Computed values

- HI adsorbed on Al-terminated θ-CuAl2(001) precovered with 19.2 H per nm², 1.46 nm² cell: rev-vdW-DF2 (remark: the surface itself rearranges) intra-adsorbate I–H bond length 1.63 Å
- amorphous InGaZnO4 cooled from the melt at 3 K/ps, O atom (of a hydroxyl; neighbours In at 2.14 Å (which has 5 O), In at 2.25 Å (5 O); H at 0.979 Å; 0.98 Å from the defect) at interstitial H (charge +1; as a hydroxyl; nearest metals In at 2.6 Å, In at 2.6 Å, In at 2.6 Å, Zn at 2.7 Å and Zn at 3.0 Å): r2SCAN (remark: not checked against measurements; a learned potential made the glass; without the cell's charged background, about 0.2 eV higher per unit of positive charge; with the core hole its sign may differ) initial-state contribution to the O 1s binding energy shift from the average over O atoms in the defect-free film 0.41 eV, ΔEB(O 1s, initial state) with respect to the same site in the defect-free cell 0.81 eV
- stibnite Sb2S3, silicon replacing antimony, at the 4c position, 5 × S at ⟨d⟩ = 2.70 Å: r2SCAN+rVV10 nearest-neighbor Si-S distance (charge state +1) 2.11 Å, magnitude of the Si displacement from its lattice site for defect charge +1 1.04 Å, nearest-neighbor Si-S distance (charge state -1) 2.28 Å, magnitude of the Si displacement from its lattice site for defect charge -1 0.18 Å
- 4H-SiC (P63mc), Mo on Si's site, 4H polytype, quasi-cubic (k) Si site, charge +1, 1 unpaired electron, no free-carrier scattering, 1e20 defects/cm³: PBEsol (partly with r2SCAN force constants) + T-matrix and Boltzmann transport (remark: the same calculation in r2SCAN missed its lab check on dopants that give free carriers; the defect's scattering is probably a little low; leaves out scattering by the defect's spin or reorientation; rough, as its electronic state depends on the k-points; the force constants are rough; sensitive to a small gap between the defect's levels) average inverse relaxation time for phonon-defect scattering at 2 THz (force-constant change ΔK only) 0.33 ns⁻¹, average inverse relaxation time for phonon-defect scattering at 3 THz (force-constant change ΔK only) 1.8 ns⁻¹, average inverse relaxation time for phonon-defect scattering at 4 THz (force-constant change ΔK only) 7.0 ns⁻¹, average inverse relaxation time for phonon-defect scattering at 6 THz (force-constant change ΔK only) 120 ns⁻¹, average inverse relaxation time for phonon-defect scattering at 8 THz (force-constant change ΔK only) 100 ns⁻¹, average inverse relaxation time for phonon-defect scattering at 12 THz (force-constant change ΔK only) 55 ns⁻¹
- GaN, mercury replacing gallium, charge 0, spin 1/2, about Cs symmetry, nucleus: Ga with 4 N at 1.94 to 1.95 Å, 3.51 Å from the atom with the most spin: PBEsol on HSE06 geometries ⁶⁹Ga nuclear quadrupole coupling eQV_zz/h 1.56 MHz, Voronoi spin population of the atom -0.001 electrons
- SiMe4 adsorbed on bare InP(110), 0.68 intact molecules per nm²: rev-vdW-DF2//r2SCAN+rVV10 (remark: the same calculation in r2SCAN+rVV10 missed its lab check) adsorption energy, defined as E(adsorbate/surface) − E(surface) − E(free adsorbate) -0.45 eV
- pre-reaction complex of the gas-phase insertion Ta(CH3)3Cl2 + SiCl2 → Ta(SiCl3)(CH3)3Cl, singlet spin state: ωB97M-V//ωB97X-D3(BJ) (remark: not checked against measurements) ΔH(298 K) relative to separated reactants -15.3 kJ mol⁻¹
- gaseous W(NHSi(OSiH3)3)Cl4: ωB97X-D3(BJ) permanent electric dipole moment (μ) 1.34 D